Calculated properties

With LAK on r2SCAN geometries, we obtain for an O atom (bonded to 2 In and 1 Ga; 2.53 Å from the defect) at an O vacancy holding one H (charge -1; as H on metal; the missing O was bonded to 1 In, 1 Ga and 1 Zn; nearest metals Zn at 1.8 Å, In at 1.8 Å, In at 2.8 Å, In at 2.9 Å and Ga at 3.1 Å) in a-In–Ga–Zn–O with cation ratio In:Ga:Zn = 4:2:3 (remark: such values missed their lab check; a learned potential made the glass; metals trap two of the electrons, and in HSE06 such forms are almost never as stable as charge +1) a C_Q(¹⁷O) of 4.46 MHz.

Calculations on an O atom (bonded to 1 In and 2 Zn; to 2 In and 2 Zn without the defect; 2.57 Å from the defect) at an O vacancy (charge +2; the missing O was bonded to 2 In and 1 Ga; nearest metals In at 2.5 Å, In at 2.6 Å, Ga at 2.6 Å, Ga at 3.2 Å and Zn at 3.2 Å) in non-crystalline InGaZnO4 formed by cooling at 3 kelvin per picosecond with r2SCAN (remark: such values missed their lab check; a learned potential made the glass) yield a C_Q(¹⁷O) of 4.10 MHz and an EFG asymmetry parameter η of 0.52.

Calculations on an O atom (bonded to 1 In, 1 Ga and 1 Zn; 2.58 Å from the defect) at an O vacancy holding one H (charge -1; as H on metal; the missing O was bonded to 1 Ga and 2 Zn; nearest metals Zn at 1.6 Å, Zn at 1.9 Å, Ga at 2.0 Å, Zn at 2.9 Å and Ga at 3.3 Å) in amorphous In-Ga-Zn oxide (In:Ga:Zn = 1:1:2) with r2SCAN (remark: such values missed their lab check; a learned potential made the glass; it may ionize in a larger cell; metals trap two of the electrons, and in HSE06 such forms are almost never as stable as charge +1) yield a C_Q(¹⁷O) of 5.09 MHz and an EFG asymmetry parameter η of 0.66.

Calculations on an O atom (bonded to 3 In and 1 Zn at 1.90 to 2.35 Å) in amorphous In-Ga-Zn oxide (In:Ga:Zn = 3:1:2) (defect-free, quenched sample 3) with r2SCAN (remark: such values missed their lab check; a learned potential made the glass) yield a C_Q(¹⁷O) of 1.89 MHz and an EFG asymmetry parameter η of 0.57.

With r2SCAN, we obtain for an O atom (bonded to 3 Ga; 2.44 Å from the defect) at interstitial H (charge -1; as H on metal; nearest metals Zn at 1.5 Å, Ga at 2.1 Å, In at 3.3 Å, Zn at 3.4 Å and Ga at 3.5 Å) in a-In–Ga–Zn–O with cation ratio In:Ga:Zn = 1:2:1 (remark: such values missed their lab check; a learned potential made the glass; usually not the lowest form at this charge; includes a lasting rearrangement of the glass) a C_Q(¹⁷O) of 7.01 MHz and an EFG asymmetry parameter η of 0.10.

Calculations on an O atom (bonded to 2 Ga and 2 Zn at 1.89 to 2.17 Å) in amorphous In-Ga-Zn oxide (In:Ga:Zn = 1:3:6) (defect-free, quenched sample 2) with LAK on r2SCAN geometries (remark: such values missed their lab check; a learned potential made the glass) yield a C_Q(¹⁷O) of -2.32 MHz.

With r2SCAN, we obtain for an O atom (bonded to 2 In and 1 Zn; 3.14 Å from the defect) at an O vacancy (charge 0; the missing O was bonded to 3 In; nearest metals In at 1.6 Å, In at 2.0 Å, In at 2.3 Å, In at 3.6 Å and In at 3.6 Å) in amorphous oxide of In and Zn in the atomic ratio 2:1 (remark: such values missed their lab check; a learned potential made the glass; it may ionize in a larger cell) a C_Q(¹⁷O) of 4.35 MHz and an EFG asymmetry parameter η of 0.28.

With LAK on r2SCAN geometries, we obtain for an O atom (of a hydroxyl; neighbours Ga at 1.87 Å (which has 4 O), Ga at 2.06 Å (5 O); H at 0.972 Å; 0.97 Å from the defect) at interstitial H (charge +1; as a hydroxyl; nearest metals Ga at 2.4 Å, Ga at 2.4 Å, Ga at 2.9 Å, Ga at 3.1 Å and Ga at 3.7 Å) in amorphous oxide of Ga and Zn in the atomic ratio 1:1 (remark: such values missed their lab check; a learned potential made the glass) a C_Q(¹⁷O) of 7.04 MHz and an EFG asymmetry parameter η of 0.79.

With r2SCAN, we obtain for an O atom (bonded to 1 In and 2 Ga; 2.52 Å from the defect) at an O vacancy holding two H (charge 0; as two H on metals; the missing O was bonded to 1 In and 3 Ga; nearest metals Ga at 2.1 Å, Ga at 2.1 Å, In at 2.3 Å, Ga at 2.8 Å and In at 3.5 Å) in amorphous In-Ga oxide (In:Ga = 1:5) (remark: such values missed their lab check; a learned potential made the glass) a C_Q(¹⁷O) of 4.49 MHz and an EFG asymmetry parameter η of 0.47.

Calculations on an O atom (bonded to 4 Zn at 1.97 to 2.08 Å) in a-In–Ga–Zn–O with cation ratio In:Ga:Zn = 1:1:4 (sample 1, generated by quenching, no defect introduced) with LAK on r2SCAN geometries (remark: such values missed their lab check; a learned potential made the glass) yield a C_Q(¹⁷O) of -2.35 MHz.

With r2SCAN, we obtain for an O atom (bonded to 2 In and 1 Ga; 3.13 Å from the defect) at interstitial H (charge -1; as a hydroxyl; nearest metals In at 2.6 Å, Ga at 2.8 Å, Ga at 2.8 Å, In at 2.9 Å and Ga at 3.0 Å) in amorphous oxide of In and Ga in the atomic ratio 3:1 (remark: such values missed their lab check; a learned potential made the glass; it may ionize in a larger cell; metals trap two of the electrons, and in HSE06 such forms are almost never as stable as charge +1) a C_Q(¹⁷O) of 4.53 MHz and an EFG asymmetry parameter η of 0.49.

Calculations on an O atom (bonded to 2 In and 2 Ga; 3.94 Å from the defect) at interstitial H (charge -1; as a hydroxyl; nearest metals In at 2.4 Å, Ga at 2.5 Å, In at 2.5 Å, In at 2.7 Å and Ga at 3.0 Å) in amorphous In-Ga oxide (In:Ga = 1:1) with LAK on r2SCAN geometries (remark: such values missed their lab check; a learned potential made the glass; metals trap two of the electrons, and in HSE06 such forms are almost never as stable as charge +1; includes a lasting rearrangement of the glass; the sign means little, as η is near 1) yield a C_Q(¹⁷O) of 1.80 MHz.

Calculations on an O atom (bonded to 1 Ga and 2 Zn at 1.81 to 1.94 Å) (the higher in coupling of 2 such) in amorphous oxide of Ga and Zn in the atomic ratio 1:2 (sample 1, generated by quenching, no defect introduced) with r2SCAN (remark: such values missed their lab check; a learned potential made the glass) yield a C_Q(¹⁷O) of 4.88 MHz and an EFG asymmetry parameter η of 0.52.

Calculations on an O atom (bonded to 1 In, 1 Ga and 1 Zn; to 2 In, 1 Ga and 1 Zn without the defect; 3.18 Å from the defect) at an O vacancy holding one H (charge +1; as H on metal; the missing O was bonded to 3 In and 1 Zn; nearest metals Zn at 1.9 Å, In at 2.2 Å, In at 2.4 Å, In at 2.6 Å and In at 3.5 Å) in a-In–Ga–Zn–O with cation ratio In:Ga:Zn = 2:1:1 with HSE06 on r2SCAN geometries (remark: such values missed their lab check; a learned potential made the glass) yield a C_Q(¹⁷O) of 4.33 MHz.

Calculations on an O atom (bonded to 1 In, 1 Ga and 2 Zn; 2.61 Å from the defect) at an O vacancy holding one H (charge -1; as H on metal; the missing O was bonded to 2 In and 2 Zn; nearest metals Zn at 1.9 Å, In at 2.1 Å, In at 2.1 Å, Zn at 2.5 Å and In at 3.2 Å) in amorphous In-Ga-Zn oxide (In:Ga:Zn = 5:1:6) with HSE06 on r2SCAN geometries (remark: such values missed their lab check; a learned potential made the glass; it may ionize in a larger cell; metals trap two of the electrons, and in HSE06 such forms are almost never as stable as charge +1) yield a C_Q(¹⁷O) of 2.18 MHz.

With HSE06 on r2SCAN geometries, we obtain for an O atom (bonded to 3 In at 2.02 to 2.15 Å) in a-In–Ga–Zn–O with cation ratio In:Ga:Zn = 5:1:3 (sample 3, generated by quenching, no defect introduced) (remark: such values missed their lab check; a learned potential made the glass) a C_Q(¹⁷O) of 5.08 MHz.

Calculations on an O atom (bonded to 3 Ga; 3.47 Å from the defect) at an O vacancy holding two H (charge +2; as one H on metal and a hydroxyl; the missing O was bonded to 4 Ga; nearest metals Ga at 1.8 Å, Ga at 2.1 Å, Ga at 2.2 Å, Ga at 2.4 Å and Ga at 3.3 Å) in Ga2O3 in the amorphous state with r2SCAN (remark: such values missed their lab check; a learned potential made the glass) yield a C_Q(¹⁷O) of 3.64 MHz and an EFG asymmetry parameter η of 0.54.

With HSE06 on r2SCAN geometries, we obtain for an O atom (bonded to 2 Ga and 2 Zn; 2.76 Å from the defect) at an O vacancy holding one H (charge +1; as H on metal; the missing O was bonded to 1 In and 2 Ga; nearest metals Ga at 1.8 Å, In at 2.1 Å, Ga at 2.8 Å, Ga at 3.2 Å and Ga at 3.2 Å) in a-In–Ga–Zn–O with cation ratio In:Ga:Zn = 1:3:2 (remark: such values missed their lab check; a learned potential made the glass) a C_Q(¹⁷O) of -2.35 MHz.

Calculations on an O atom (bonded to 2 In and 2 Zn; 3.09 Å from the defect) at an O vacancy holding two H (charge +2; as one H on metal and a hydroxyl; the missing O was bonded to 2 In and 2 Zn; nearest metals In at 2.2 Å, In at 2.6 Å, Zn at 2.7 Å, Zn at 3.0 Å and In at 3.8 Å) in amorphous In-Ga-Zn oxide (In:Ga:Zn = 2:1:2) with LAK on r2SCAN geometries (remark: such values missed their lab check; a learned potential made the glass; the structure isn't a minimum in HSE06) yield a C_Q(¹⁷O) of 2.16 MHz.

Calculations on an O atom (bonded to 2 In and 2 Ga; 2.46 Å from the defect) at an O vacancy holding two H (charge +2; as one H on metal and a hydroxyl; the missing O was bonded to 1 In and 2 Ga; nearest metals Ga at 1.6 Å, Ga at 2.0 Å, In at 2.6 Å, Ga at 3.2 Å and Ga at 3.3 Å) in a-In–Ga–Zn–O with cation ratio In:Ga:Zn = 1:4:1 with r2SCAN (remark: such values missed their lab check; a learned potential made the glass; the sign means little, as η is near 1) yield a C_Q(¹⁷O) of -1.63 MHz and an EFG asymmetry parameter η of 0.91.

Calculations on an O atom (bonded to 2 Ga and 1 Zn at 1.87 to 1.95 Å) in amorphous In-Ga-Zn oxide (In:Ga:Zn = 2:2:1) (defect-free, quenched sample 7) with r2SCAN with semicore states (remark: such values missed their lab check; a learned potential made the glass) yield a C_Q(¹⁷O) of 3.68 MHz.